Calculated properties

SiHI2 adsorbed on Si-terminated NbSi2(10-12) precovered with 3.9 N(CH3)2 per nm², 1.53 nm² cell / rev-vdW-DF2 (remark: the surface itself rearranges; a bond is so stretched that an adsorbate may be little more than its pieces; the layer rearranges into a higher form than its reference, and a lower one may exist; an adsorbed state may be short-lived) / shortest bond from adsorbate I to surface Si 2.59 Å / shortest bond from adsorbate I to surface Nb 3.01 Å / shortest bond from adsorbate Si to surface Si 2.38 Å / shortest bond from adsorbate Si to surface Nb 2.51 Å / shortest bond from adsorbate H to surface Nb 2.00 Å / Si-H bond length within the adsorbate 1.76 Å